Simulation summary

* LaIrSi2 [Cmcm]: HISS density of states within about 0.2 eV of the Fermi energy 0.371 states/eV per atom